- am-HfO<sub>2</sub> with a surface OH concentration of 6.7 per nm², surface Hf atom (bonded to 6 O, and to Cl of the adsorbate; 3.3 Å below the adsorbate-free surface's top heavy atom) beside intact adsorbed BCl3, coverage 0.84 per nm²: HSE06 ΔSCF on r²SCAN+rVV10 geometries (remark: its lab check passed, but had no case like this; one small patch, and a learned potential made the glass; its calibration, in a metal, may not carry over; a bond of the surface opens; less sure for a transition metal in a compound) core-level Hf 4f7/2 binding energy (from the vacuum level of the adsorbate-free surface, calibrated to one measured line) 20.89 eV
- α-cristobalite SiO<sub>2</sub>(101) with 4.9 Q³ silanols/nm², Hf atom (bonded to 4 Cl, and to 2 O of the surface) of intact adsorbed HfCl4, coverage 0.61 per nm²: PBEsol ΔSCF on r²SCAN+rVV10 geometries (remark: its lab check passed, but had no case like this; its calibration, in a metal, may not carry over; less sure for a transition metal in a compound) core-level Hf 4f7/2 binding energy (from the vacuum level of the adsorbate-free surface, calibrated to one measured line) 23.01 eV